Simulation summary

InGaZnO4 with an amorphous structure, O atom (bonded to 1 In, 1 Ga and 2 Zn; to 2 In, 1 Ga and 2 Zn without the defect; 3.16 Å from the defect) at an O vacancy (charge 0; the missing O was bonded to 2 In, 1 Ga and 1 Zn; nearest metals In at 2.0 Å, In at 2.1 Å, Ga at 2.4 Å, Zn at 2.4 Å and In at 3.2 Å) / HSE06 on r2SCAN geometries (remark: such values missed their lab check; a learned potential made the glass) / nuclear quadrupole coupling constant C_Q of ¹⁷O: -2.50 MHz